Calculated properties

carbon dioxide-III (Cmce, orthorhombic) by BEEF-vdW → lowest ω_opt(Γ) (< 0 if imaginary) 55.96 1/cm
WFe2Pt (I-4m2) by EAM (force field) → lowest ω_opt(Γ) (< 0 if imaginary) 125.5 1/cm
CoPd3Ni4 (I4/mmm, tetragonal) by r²SCAN → lowest ω_opt(Γ) (< 0 if imaginary) 109.5 1/cm
Pb3GeS2SeTe (I4mm, tetragonal) by PET-MAD-S 1.6 (machine-learned potential) → lowest ω_opt(Γ) (< 0 if imaginary) -158.1 1/cm
Au2CdSiS4 (I-42m, tetragonal) by r²SCAN → lowest ω_opt(Γ) (< 0 if imaginary) -48.44 1/cm
cubic sodium selenoantimonate (I-43m, cubic), at 6 GPa by PBEsol → lowest ω_opt(Γ) (< 0 if imaginary) 67.46 1/cm, double refraction (n_e − n_o) 0.000
CrMnCo4Al2 (P4/mmm, tetragonal) by SevenNet-l3i5 (machine-learned potential) → lowest ω_opt(Γ) (< 0 if imaginary) 87.05 1/cm
U2OsC2 (I4/mmm, tetragonal), +2.4% biaxial strain in the (001) plane by PBEsol → lowest ω_opt(Γ) (< 0 if imaginary) 87.60 1/cm
Na2GeI4 (I4/mmm, tetragonal) by PBEsol → lowest ω_opt(Γ) (< 0 if imaginary) -60.63 1/cm
Ge6H22N2O6P2 (P21/c, monoclinic) by MACE-MPA-0+D3(BJ) (machine-learned potential) → lowest ω_opt(Γ) (< 0 if imaginary) 27.82 1/cm
HfSn3O8 (Cmmm, orthorhombic), -1.5% biaxial strain in the (100) plane by PBEsol → lowest ω_opt(Γ) (< 0 if imaginary) 88.49 1/cm, mean high-frequency relative permittivity 4.427, mean long-wavelength refractive index 2.104
WRu6Al5 (Cmmm, orthorhombic) by PBEsol → lowest ω_opt(Γ) (< 0 if imaginary) 114.3 1/cm
W3MoO12 (Pmm2, orthorhombic) by PBEsol → lowest ω_opt(Γ) (< 0 if imaginary) -215.4 1/cm
RhCu11 (C2/m, monoclinic) by PBEsol → lowest ω_opt(Γ) (< 0 if imaginary) 110.7 1/cm
Co2AuSn (P4/mmm, tetragonal), -1% biaxial strain in the (100) plane by PET-OMat-S (machine-learned potential) → lowest ω_opt(Γ) (< 0 if imaginary) 86.90 1/cm
CdAl2SnO6 (P-3m1, trigonal) by rev-vdW-DF2 → lowest ω_opt(Γ) (< 0 if imaginary) 53.27 1/cm
CsMnOSe (P4/nmm, tetragonal) by PET-OMat-S (machine-learned potential) (remark: not the ground state) → lowest ω_opt(Γ) (< 0 if imaginary) -43.93 1/cm
CdMg4SeTe4 (Imm2, orthorhombic) by PBEsol → lowest ω_opt(Γ) (< 0 if imaginary) 33.74 1/cm
C6H3Cl2NO2 (P21/m, monoclinic), at 2 GPa by r2SCAN+D3(BJ) → lowest ω_opt(Γ) (< 0 if imaginary) 33.07 1/cm
MoCr4Ga (F-43m) by PET-OMat-S (machine-learned potential) → lowest ω_opt(Γ) (< 0 if imaginary) 167.8 1/cm
La6CuAgAl6Si4 (P-62m, hexagonal) by PET-MAD-S 1.6 (machine-learned potential) → lowest ω_opt(Γ) (< 0 if imaginary) 62.28 1/cm
Ge3Si (P21/m), +1% biaxial strain in the (001) plane by Tersoff (force field) → lowest ω_opt(Γ) (< 0 if imaginary) 107.4 1/cm
WCo4Ga3 (P4/mmm, tetragonal) by PBEsol → lowest ω_opt(Γ) (< 0 if imaginary) 85.52 1/cm
uranium antimonide (P63/mmc, hexagonal), started as wurtzite by PET-OMat-S (machine-learned potential) → lowest ω_opt(Γ) (< 0 if imaginary) 27.56 1/cm